r2SCAN+U gives Sr<sub>3</sub>Co<sub>2</sub>RhO<sub>9</sub> (No. 5) a V<sub>zz</sub>(Co) of 14.4 ×10²¹ V/m², a quadrupole asymmetry parameter for cobalt of 0.21, a magnitude of e²qQ/h at the Co site of 146 MHz, a maximum cobalt nuclear quadrupole resonance (NQR) frequency of 31.1 MHz, a V<sub>zz</sub>(Rh) of -2.23 ×10²¹ V/m² and a quadrupole asymmetry parameter for rhodium of 0.02.
r²SCAN predicts that La<sub>3</sub>Cu<sub>3</sub>Zn<sub>8</sub> (No. 71) has a width of the hyperbolic region of 0.00 eV and an average interband ε₂ between 800 and 2500 nm of 54.
r²SCAN predicts that Hf<sub>2</sub>ZrRh<sub>3</sub> (No. 164) has an unscreened free-electron (Drude) plasma energy of 4.53 eV, a minimum unscreened ħω_p over polarizations of 4.32 eV, a lowest plasmon energy of 12.00 eV, a quasi-static Q<sub>LSPR</sub> (−ε<sub>1</sub>/ε<sub>2</sub>) at 633 nm of 0.39, a solar absorptance of an opaque sample of 39 % and a luminous transmittance T<sub>lum</sub> for a 10 nm thin film of 38 %.
r2SCAN+rVV10 predicts that C7H12AlBCl6N2 (P21) has a magnitude of e²qQ/h at the B site of 2.68 MHz and a maximum boron nuclear quadrupole resonance (NQR) frequency of 1.42 MHz.
r2SCAN+rVV10 predicts that Au2SnTe3 (Imm2) has an unscreened free-electron (Drude) plasma energy of 1.53 eV, a minimum unscreened ħω_p over polarizations of 1.18 eV, a lowest plasmon energy of 12.75 eV, a solar absorptance of an opaque sample of 62 %, a luminous transmittance T<sub>lum</sub> for a 10 nm thin film of 42 % and a width of the hyperbolic region of 0.00 eV.
r²SCAN predicts that Zr<sub>5</sub>CoSb<sub>3</sub> (No. 193) has a plasma energy of 2.69 eV, a Fermi velocity v<sub>F</sub> (rms) of 3.32 ×10⁵ m/s, a resistivity–mean free path product (ρλ) of 24.0 ×10⁻¹⁶ Ω m², a lowest Drude plasma frequency of 2.03 eV, a largest principal plasma frequency of 3.67 eV and a resistivity scaling figure of merit ρλ for the best axis of 13.8 ×10⁻¹⁶ Ω m².
r2SCAN+rVV10 gives HgIn<sub>2</sub>PaI<sub>6</sub> (No. 146) an average volume per atom of 46.4 A^3/atom.
r²SCAN predicts that HfNbIr<sub>6</sub> (No. 123) has a mean Hf Bader volume of 10.8 Å³, a mean Nb Bader volume of 11.0 Å³ and a mean Ir Bader volume of 16.4 Å³.
r2SCAN+rVV10 gives Rb12O5F2 (C2/m) a m<sub>e</sub>* of 0.41 m₀.
r²SCAN gives TiRuGa (No. 107) a calculated E<sub>gap</sub> of 0.00 eV.
r²SCAN predicts that Ti<sub>3</sub>MnCo<sub>2</sub> (No. 123) has a reflectance at 450 nm of 56 %, a reflectance at 550 nm of 55 %, a reflectance at 633 nm of 53 % and a reflectance at 650 nm of 54 %.
r²SCAN gives BaCuIO<sub>6</sub> (No. 149) an effective mass of conduction electrons within the a–b plane of 9.3 m₀ and a conduction-band effective mass along c of 14 m₀.
r²SCAN predicts that SrAu<sub>4</sub> (No. 12) has a bulk resistivity times mean free path along the axis where the product is largest of 18.9 ×10⁻¹⁶ Ω m².
r²SCAN predicts that Ni<sub>8</sub>Ga (No. 139) has a C<sub>abs</sub>/V of a small sphere in water (400–700 nm) of 16 μm²/μm³ and a C<sub>abs</sub>/V of a small sphere in water (700–1350 nm) of 3.7 μm²/μm³.
r²SCAN predicts that HfTiMnIn (No. 99) has a C<sub>abs</sub>/V of a small sphere in water (400–700 nm) of 13 μm²/μm³ and a C<sub>abs</sub>/V of a small sphere in water (700–1350 nm) of 5.6 μm²/μm³.
r2SCAN shifted to the HSE06 gap gives LiGdSe<sub>2</sub> (No. 166) a refractive index in the long-wavelength limit of 2.51, an ion-clamped dielectric constant of 6.28, a RI at 589 nm of 2.71, a Δn(λ → ∞) of 0.111, an optical anisotropy Δn (589 nm) of 0.152 and a direct absorption edge (α = 1 μm⁻¹) of 3.00 eV.
r²SCAN gives LaAgAl2Si (Imm2) a density of states at the Fermi level of 0.27 per eV per atom.
r²SCAN gives Sr<sub>2</sub>BiPdO<sub>6</sub> (No. 14) a magnetic moment of 0.00 μB/atom.
r²SCAN gives Ca<sub>2</sub>AgGa (No. 225) an unscreened free-electron (Drude) plasma energy of 5.51 eV, a lowest plasmon energy of 11.05 eV, a quasi-static Q<sub>LSPR</sub> (−ε<sub>1</sub>/ε<sub>2</sub>) at 633 nm of 0.41, a solar absorptance of an opaque sample of 34 %, a luminous transmittance T<sub>lum</sub> for a 10 nm thin film of 45 % and an average interband ε₂ between 800 and 2500 nm of 19.
r2SCAN+rVV10 gives Ba2InCmTe5 (Cmc21) a M<sub>tot</sub> of 0.00 μB per formula unit.
r²SCAN gives FeRh<sub>4</sub>ZnAl<sub>2</sub> (No. 123) a reflectance at 450 nm of 53 %, a reflectance at 550 nm of 54 %, a reflectance at 633 nm of 53 % and a reflectance at 650 nm of 53 %.
r²SCAN gives NiAsTe (Pmn21) a number of 4s electrons per arsenic atom in filled states of 1.8, an E<sub>F</sub>-referenced center of mass of the occupied As 4s partial DOS of -11.17 eV, a number of 4p electrons per arsenic atom in filled states of 3.5, an E<sub>F</sub>-referenced center of mass of the occupied As 4p partial DOS of -3.76 eV, a number of 3d electrons per nickel atom in filled states of 8.8 and an E<sub>F</sub>-referenced center of mass of the occupied Ni 3d partial DOS of -2.56 eV.
r²SCAN gives Sr7Sn(BO3)6 (R-3) a shear modulus of 39.9 GPa, a tensile modulus of 100 GPa, a Poisson ratio of 0.26, a calculated density of 4.34 g/cm^3, a bulk modulus −V(∂P/∂V) of 66.7 GPa and an elastic anisotropy index Aᵁ of 0.25.
r²SCAN gives Sc<sub>4</sub>Ni<sub>3</sub>Au (No. 166) a density of states at the Fermi level of 0.64 per eV per atom.